formula & case & theory & remark & result \\
\hline
gaseous Rh(C4H6) & name: (butadiene)rhodium & ωB97M-V//ωB97X-D3(BJ) & not checked against measurements; a ground state's spin is unsure & adiabatic EA 0.39 eV; vertical detachment energy of the anion 0.67 eV \\
gaseous O2CH & name: the neutral radical of the formato ligand & r2SCAN-D4//ωB97X-D3(BJ) & this method's mean absolute error is over its lab check's limit & adiabatic EA 3.20 eV \\
gaseous Si(SiMe3)Cl & name: chloro(trimethylsilyl)silicon & ωB97M-V//ωB97X-D3(BJ) & not checked against measurements & adiabatic EA 1.39 eV \\
gaseous ZrCl3(NMe3) & name: trichloro(trimethylamine)zirconium & ωB97M-V//ωB97X-D3(BJ) & not checked against measurements; a ground state's spin is unsure & adiabatic EA 0.63 eV \\
gaseous CoF2(NH2) & name: amidodifluorocobalt & B2GP-PLYP-D3(BJ)//ωB97X-D3(BJ) & not checked against measurements; a structure keeps a stray imaginary mode & adiabatic EA 3.00 eV \\
gaseous AlMeI2 & name: diiodo(methyl)aluminium & CCSD(T)//ωB97X-D3(BJ) & not checked against measurements & adiabatic EA 1.21 eV; vertical detachment energy of the anion 2.16 eV \\
gaseous Ta(NMe2)5 & name: pentakis(dimethylamido)tantalum (PDMAT) & ωB97M-V//ωB97X-D3(BJ) & not checked against measurements; the ion is at best metastable & adiabatic EA -0.06 eV; vertical detachment energy of the anion 0.49 eV \\
gaseous AlMe2(NH2) & name: amidodimethylaluminium & B2GP-PLYP-D3(BJ)//ωB97X-D3(BJ) & not checked against measurements; more diffuse functions might bind the anion more; the ion is at best metastable & adiabatic EA -0.35 eV; vertical detachment energy of the anion 0.22 eV \\
gaseous AlCl2(Me-amd) & name: dichloro(N,N'-dimethylacetamidinato)aluminium & ωB97M-V//ωB97X-D3(BJ) & not checked against measurements; the ion is at best metastable; a dipole-bound anion wouldn't show in this basis & adiabatic EA -0.11 eV \\
gaseous Ir(MeCp)(C4H6) & name: (butadiene)(methylcyclopentadienyl)iridium & B2GP-PLYP-D3(BJ)//ωB97X-D3(BJ) & not checked against measurements; the ion is at best metastable & adiabatic electron affinity including structural rearrangement of the anion -0.83 eV; anion VDE (rearranged anion structure) 1.29 eV \\
gaseous Zr(MeCp)2Me & name: methylbis(methylcyclopentadienyl)zirconium & ωB97M-V//ωB97X-D3(BJ) & not checked against measurements; a ground state's spin is unsure & adiabatic EA 0.19 eV; vertical detachment energy of the anion 0.26 eV \\
gaseous AcOMe & name: methyl acetate & B2GP-PLYP-D3(BJ)//ωB97X-D3(BJ) & not checked against measurements; the ion is at best metastable & adiabatic electron affinity EA_ad (anion fragments into a weakly bound complex) -0.28 eV; vertical photodetachment energy of the anion (loosely associated fragments) 3.86 eV \\
gaseous SiH2(C2H4) & name: (ethylene)dihydridosilicon & r2SCAN-D4//ωB97X-D3(BJ) & not checked against measurements; the ion is at best metastable & adiabatic electron affinity including structural rearrangement of the anion -0.32 eV; anion VDE (rearranged anion structure) 1.19 eV \\
gaseous SiF3(OCH2CF3) & name: trifluoro(2,2,2-trifluoroethoxy)silane & r2SCAN-D4//ωB97X-D3(BJ) & not checked against measurements; the ion is at best metastable & adiabatic EA -0.07 eV; vertical detachment energy of the anion 2.53 eV \\
gaseous GeH3F & name: fluorogermane & r2SCAN-D4//ωB97X-D3(BJ) & not checked against measurements; the ion is at best metastable & adiabatic EA -0.26 eV; vertical detachment energy of the anion 1.55 eV \\
gaseous Ga(OAc) & name: (acetato)gallium & PBE0-D3(BJ)//ωB97X-D3(BJ) & not checked against measurements; more diffuse functions might bind the anion more; the ion is at best metastable & adiabatic EA 0.09 eV; vertical detachment energy of the anion 0.25 eV \\
gaseous SiMe2(nPr) & name: dimethyl(propyl)silicon & ωB97M-V//ωB97X-D3(BJ) & - & adiabatic EA 1.02 eV \\
gaseous SeMe(NHMe) & name: methyl(methylamido)selenium & r2SCAN-D4//ωB97X-D3(BJ) & not checked against measurements; the ion is at best metastable & adiabatic electron affinity EA_ad (anion fragments into a weakly bound complex) 0.11 eV; vertical photodetachment energy of the anion (loosely associated fragments) 2.13 eV \\
gaseous SbBr2 & name: antimony dibromide & B2GP-PLYP-D3(BJ)//ωB97X-D3(BJ) & not checked against measurements; a ground state's spin is unsure & adiabatic EA 1.95 eV; vertical detachment energy of the anion 3.44 eV \\
gaseous n-C3F7OCF=CF2 & name: perfluoro(propyl vinyl ether) & PBE0-D3(BJ)//ωB97X-D3(BJ) & this method's mean absolute error is over its lab check's limit & adiabatic EA 0.41 eV \\
gaseous SbH2(NMe2) & name: (dimethylamido)dihydridoantimony & PBE0-D3(BJ)//ωB97X-D3(BJ) & not checked against measurements; the ion is at best metastable & adiabatic EA -0.12 eV; vertical detachment energy of the anion 1.02 eV \\
gaseous BMe2Cl & name: chlorodimethylborane & r2SCAN-D4//ωB97X-D3(BJ) & not checked against measurements; the ion is at best metastable & adiabatic EA -0.22 eV; vertical detachment energy of the anion 0.56 eV \\
gaseous C6H5Cl & name: chlorobenzene & CCSD(T)//ωB97X-D3(BJ) & not checked against measurements; the ion is at best metastable & adiabatic electron affinity (anion optimises to a greatly stretched structure) -0.34 eV; vertical detachment energy (VDE) of the highly stretched anion 2.27 eV \\
gaseous CrCl & name: chromium monochloride & r2SCAN-D4//ωB97X-D3(BJ) & not checked against measurements; a ground state's spin is unsure & adiabatic EA 1.18 eV; vertical detachment energy of the anion 1.41 eV \\
gaseous MoCl & name: molybdenum monochloride & CCSD(T)//ωB97X-D3(BJ) & not checked against measurements; a ground state's spin is unsure & adiabatic EA 1.23 eV; vertical detachment energy of the anion 1.42 eV \\
gaseous HfCp2Me2 & name: bis(cyclopentadienyl)dimethylhafnium & PBE0-D3(BJ)//ωB97X-D3(BJ) & not checked against measurements; more diffuse functions might bind the anion more; the ion is at best metastable & adiabatic EA -0.06 eV; vertical detachment energy of the anion 0.21 eV \\
gaseous ZnH(OMe) & name: hydrido(methoxo)zinc & CCSD(T)//ωB97X-D3(BJ) & not checked against measurements; the ion is at best metastable & adiabatic EA -0.10 eV; vertical detachment energy of the anion 0.78 eV \\
gaseous Mo(CO)3(OH2) & name: aquatricarbonylmolybdenum & ωB97M-V//ωB97X-D3(BJ) & not checked against measurements & adiabatic EA 0.75 eV \\
gaseous Htfac & name: trifluoroacetylacetone (enol) & PBE0-D3(BJ)//ωB97X-D3(BJ) & this method's mean absolute error is over its lab check's limit & adiabatic EA 0.88 eV \\
gaseous BHMeCl & name: chloro(methyl)borane & PBE0-D3(BJ)//ωB97X-D3(BJ) & not checked against measurements; the ion is at best metastable & adiabatic EA -0.15 eV; vertical detachment energy of the anion 0.57 eV \\
gaseous InH2(OMe2) & name: (dimethyl ether)dihydridoindium & ωB97M-V//ωB97X-D3(BJ) & not checked against measurements & adiabatic electron affinity EA_ad (anion fragments into a weakly bound complex) 1.11 eV \\
gaseous C2H5Br & name: bromoethane & PBE0-D3(BJ)//ωB97X-D3(BJ) & not checked against measurements & adiabatic electron affinity EA_ad (anion fragments into a weakly bound complex) 0.52 eV; vertical photodetachment energy of the anion (loosely associated fragments) 3.44 eV \\